Computed values

Chlorine in an interstitial position in Nb<sub>2</sub>Be<sub>3</sub>Si (Fmmm, no. 69) was studied in DFT (r2SCAN), where its single-atom chlorine binding energy in the host equals -3.59 eV, its ΔV on adding one Cl atom equals 18.3 Å³ and its change in total cell magnetisation on addition of one chlorine atom equals 0.00 μ_B. Chlorine in an interstitial position in CoNiSi<sub>4</sub> (P4/mmm, no. 123) was studied in DFT (r2SCAN) (remark: with the framework broken), where its single-atom chlorine binding energy in the host equals -5.28 eV. Within DFT (r2SCAN), interstitial Cl in DyPtBi (F-43m) (remark: 4f moments left out) is found to have a single-atom chlorine binding energy in the host of 0.40 eV, a ΔV on adding one Cl atom of 16.4 Å³ and a change in total cell magnetisation on addition of one chlorine atom of 0.00 μ_B. Within DFT (r2SCAN), chlorine in an interstitial position in NiSi<sub>64</sub> (R-3m, no. 166) (remark: may include the filling of a band, with the framework broken) is found to have a single-atom chlorine binding energy in the host of -1.62 eV.